Computed values

Task: estimate the DFT (r2SCAN) result for TiNb2Co (space group Imm2, no. 44) (fixed TiMo2Co cell) (remark: without LO-TO splitting).
Answer: highest Γ-point phonon frequency 316 cm-1

Task: estimate the PBEsol+D3(BJ) result for ordered ZnS0.2Se0.8 (space group R3m, no. 160).
Answer: atomic volume 21.1 Å³ per atom